| Compound | Symmetry | Method | HSE06 band gap [eV] | measured |
|---|---|---|---|---|
| Cs2CrSnCl6 | I4/mmm, tetragonal | hybrid DFT (HSE06) | 1.52 | - |
| iron(II) oxide (FeO) | I4/mmm, tetragonal | hybrid DFT (HSE06) | 2.22 | - |
| Na3Al2Sn2Bi | Cmcm, orthorhombic | hybrid DFT (HSE06) | 0.00 | - |
| corundum-type Ti2O3 | R-3c | hybrid DFT (HSE06) | 0.41 | band gap 0.1 eV (α, approximate value) |
| LiTi2Cl6 | R3, rhombohedral | hybrid DFT (HSE06) | 1.53 | - |
| hexagonal barium cobaltite | - | hybrid DFT (HSE06) | 2.59 | - |
| NaCuNiF6 | Pc, monoclinic | hybrid DFT (HSE06) | 2.20 | - |
| tetragonal FeV2O4 | - | hybrid DFT (HSE06) | 1.53 | - |